PBEsol gives tetragonal Hg<sub>3</sub>SeTe<sub>2</sub> (space group I-4m2) (-0.75% uniaxial strain along [100]) an elastic strain energy of 0.205 meV per atom and an applied uniaxial stress (σ > 0 for tension) of -0.286 GPa.

PET-OMat-S (machine-learned potential) gives Sn6SiC (space group P3m1) (+1.5% biaxial strain in the (0001) plane) an elastic strain energy of 3.116 meV per atom and a ⟨σ<sub>∥</sub>⟩ (tension positive) of 1.135 GPa.

PBEsol gives trigonal Al<sub>4</sub>GaInP<sub>6</sub> (space group P3m1) (-2% biaxial strain in the (0001) plane) an elastic strain energy of 9.703 meV per atom and a ⟨σ<sub>∥</sub>⟩ (tension positive) of -3.761 GPa.

r2SCAN gives RbGeSbBr6 (space group P312) (-1% uniaxial strain along [0001]) an elastic strain energy of 0.067 meV per atom and an applied uniaxial stress (σ > 0 for tension) of -0.056 GPa.

SevenNet-l3i5 (machine-learned potential) predicts that monoclinic In<sub>2</sub>Ag<sub>2</sub>SeS<sub>3</sub> (space group C2) (+1% biaxial strain in the (001) plane) has an elastic strain energy of 1.002 meV per atom and a ⟨σ<sub>∥</sub>⟩ (tension positive) of 0.611 GPa.

r2SCAN predicts that aluminum antimonide (-1% uniaxial strain along [110]) has an elastic strain energy of 0.796 meV per atom and an applied uniaxial stress (σ > 0 for tension) of -0.871 GPa.

r2SCAN gives rhombohedral BiAuS<sub>2</sub> (space group R-3m) (-0.75% biaxial strain in the (0001) plane) an elastic strain energy of 0.514 meV per atom and a ⟨σ<sub>∥</sub>⟩ (tension positive) of -0.385 GPa.

PBEsol gives tetragonal GaCuCl<sub>4</sub> (space group I-4) (-2% biaxial strain in the (001) plane) an elastic strain energy of 0.458 meV per atom and a ⟨σ<sub>∥</sub>⟩ (tension positive) of -0.153 GPa.

vdW-DF-C09 gives trigonal AsSeCl (space group P3m1) (+3% biaxial strain in the (0001) plane) an elastic strain energy of 12.58 meV per atom and a ⟨σ<sub>∥</sub>⟩ (tension positive) of 2.800 GPa.

PBEsol predicts that VFeSb (space group F-43m) (-2.4% biaxial strain in the (001) plane, other dimensions held) has an elastic strain energy of 25.78 meV per atom and a ⟨σ<sub>∥</sub>⟩ (tension positive) of -11.63 GPa.

SevenNet-l3i5 (machine-learned potential) gives cubic IrTaGe (space group F-43m) (+2.4% biaxial strain in the (110) plane, other dimensions held) an elastic strain energy of 25.00 meV per atom and a ⟨σ<sub>∥</sub>⟩ (tension positive) of 8.802 GPa.

MACE-MPA-0 (machine-learned potential) predicts that tetragonal AuLa<sub>2</sub>LiO<sub>2</sub>Se<sub>2</sub> (space group P-4m2) (+1.6% biaxial strain in the (001) plane) has an elastic strain energy of 3.660 meV per atom and a ⟨σ<sub>∥</sub>⟩ (tension positive) of 1.854 GPa.